| Compound | Space group | Theory | Bulk modulus B_0 [GPa] | experiment |
|---|---|---|---|---|
| Ti6C2N | P42/mnm | MACE-MPA-0 (machine-learned potential) | 193 | - |
| tetragonal MgTl₂SiTe₄ | I4̄2m | PET-OMAD-S (machine-learned potential) | 23 | - |
| Mg2Pd2In3 | C2/m | MACE-MPA-0 (machine-learned potential) | 64 | - |
| monoclinic BaMg₃Ga₂ | C2/m | MACE-MPA-0 (machine-learned potential) | 33 | - |
| tetragonal Cs₂KInBr₄ | I4/mmm | PET-OMAD-S (machine-learned potential) | 15 | - |
| monoclinic ordered Si₀.₅Ge₀.₅S₂ | P2₁ | DFT-LDA | 21 | - |
| monoclinic Sr₄Sn₂Bi₅ | P2/m | DFT (PBEsol) | 38 | - |
| BaSr4Ca | Amm2 | DFT (PBEsol) | 12 | - |
| tetragonal Hf₄NiAl | P4/mcc | DFT (PBEsol) | 125 | - |
| rhombohedral BaIrRh₂In₄ | R3̄m | DFT (PBEsol) | 77 | - |
| triclinic Ge₃Se₅O | P1 | SevenNet-0 (machine-learned potential) | 25 | - |
| LaBiO3 | Pnma | MACE-MPA-0 (machine-learned potential) | 85 | - |
| cubic Sr₂RuH₆ | Fm3̄m | DFT (PBEsol) | 52 | - |
| trigonal TaCrN | P31m | SevenNet-0 (machine-learned potential) | 272 | - |
| NiAs-type AlAs | - | MACE-MPA-0 (machine-learned potential) | 81 | bulk modulus 73 GPa (NiAs type, high-pressure phase, extrapolated to zero pressure, EDXD) |
| Nb4Ir4Ga2BiSb | I-4 | PBE0 | 194 | - |
| monoclinic Cu₂CoIrS₄ | Pm | DFT (PBEsol) | 118 | - |
| rhombohedral CsZn₂BO₃Cl₂ | R32 | DFT (PBEsol) | 36 | - |
| Fe5B2 | Cmmm | SevenNet-0 (machine-learned potential) | 240 | - |
| Nb5VCr2 | C2 | PET-OMat-S (machine-learned potential) | 182 | - |
| MnGaSi | I4/mmm | DFT (PBEsol) | 151 | - |
| tetragonal Ag₈Sb | I4/mmm | MACE-MPA-0 (machine-learned potential) | 74 | - |
| monoclinic Nb₄Pd₃PtGe₄ | Pm | PET-OMat-S (machine-learned potential) | 181 | - |
| orthorhombic TaMo₂Si₄ | Amm2 | MACE-MPA-0 (machine-learned potential) | 271 | - |